RPBE on r2SCAN geometries gives the Ge PKA in germanium (Ge) [Fd3̄m] (single 51.4 eV recoil along [-0.04 -0.73 1] in a 144-atom cell at 0 K, 4-fold Ge coordination, launched 35° from the vector to a bonded neighbour, initial line of flight passing 0.6 Å from the Ge atom 4.0 Å ahead) (remark: not checked against measurements) a stored defect energy after relaxation of 4.70 eV. HSE06 on r2SCAN geometries predicts that a recoiling Si atom in Si3N4 (β-Si3N4 structure, bonded to 4 N, 182-atom cell at 0 K, kicked about 3° off the line of one of its bonds, towards that neighbour, 3° from pointing at a bonded neighbour, 90° from the c axis, on a line that passes 0.1 Å from the N atom 1.7 Å ahead, one trajectory after a recoil of 22.6 eV) (remark: not checked against measurements) has a stored defect energy after relaxation of 9.29 eV. PBEsol on r2SCAN geometries gives the Si PKA in silica (SiO₂) (α-quartz structure, bonded to 4 O, 180-atom cell at 0 K, kicked about 3° off the line of one of its bonds, away from that neighbour, 66° from pointing at a bonded neighbour, 68° from the c axis, on a line that passes 1.4 Å from the Si atom 4.7 Å ahead, one trajectory after a recoil of 39.1 eV) (remark: not checked against measurements) a stored defect energy after relaxation of 7.27 eV. RPBE on r2SCAN geometries predicts that the Al PKA in alumina (Al₂O₃) (corundum lattice, 190-atom box at 0 K, 27.1 eV transferred to an atom with 6 bonds to O, knock-on direction roughly 3° from [0001], 46° from heading straight at a bonded atom, Al atom 2.6 Å ahead lying 0.1 Å off the initial line of flight, single simulation) (remark: not checked against measurements) has a stored defect energy after relaxation of 2.31 eV. PBEsol on r2SCAN geometries gives the Si PKA in ordered Si₀.₅Ge₀.₅ [F4̄3m] (4-fold coordinated by Ge, 144 atoms in the cell, 0 K, knock-on direction ≈3° from [1̄1̄1̄] and 68° from an outward bond vector, Ge atom 4.1 Å ahead and 2.1 Å off that line, one run with recoil energy 9.95 eV) (remark: not checked against measurements) a stored defect energy after relaxation of 5.49 eV. DFT-r2SCAN gives the O PKA in hafnium oxide (HfO₂) (monoclinic baddeleyite structure, axes a < b < c, β = 99°, bonded to 4 Hf, 192-atom cell at 0 K, kicked along [-1 0.34 0.28], 20° from pointing at a bonded neighbour, on a line that passes 0.7 Å from the Hf atom 2.0 Å ahead, one trajectory after a recoil of 29.7 eV) (remark: not checked against measurements) a stored defect energy after relaxation of 4.91 eV. HSE06 on r2SCAN geometries gives the C PKA in carbon (C) [Fd3̄m] (4-fold coordinated by C, 184 atoms in the cell, 0 K, knock-on direction ≈3° from [100] and 52° from an outward bond vector, C atom 3.5 Å ahead and 0.2 Å off that line, one run with recoil energy 32.6 eV) (remark: not checked against measurements; run without spin, though a magnetic state lies lower) a stored defect energy after relaxation of 19.45 eV. PBEsol on r2SCAN geometries predicts that the C PKA in silicon carbide (SiC) [F4̄3m] (4-fold coordinated by Si, 184 atoms in the cell, 0 K, knock-on direction ≈3° from [1̄1̄1̄] and 3° from an outward bond vector, Si atom 1.9 Å ahead and 0.1 Å off that line, one run with recoil energy 46.9 eV) (remark: not checked against measurements) has a stored defect energy after relaxation of 13.80 eV. RPBE on r2SCAN geometries predicts that a recoiling N atom in AlN [P63mc] (wurtzite structure, bonded to 4 Al, 192-atom cell at 0 K, kicked along [-0.79 -0.21 1 -0.34], 40° from pointing at a bonded neighbour, on a line that passes 1.2 Å from the Al atom 1.5 Å ahead, one trajectory after a recoil of 29.7 eV) (remark: not checked against measurements) has a stored defect energy after relaxation of 8.95 eV. r2SCAN molecular dynamics predicts that the O PKA in magnesium oxide (MgO) [Fm3̄m] (coordination 6 Mg, 184-atom box, 0 K, recoil angle ≈3° to [100] and 3° to a PKA-to-neighbor bond vector, impact parameter b = 0.1 Å for Mg 2.1 Å ahead) (remark: not checked against measurements) has a stored energy of the relaxed damage for a recoil energy of 106 eV of 9.91 eV.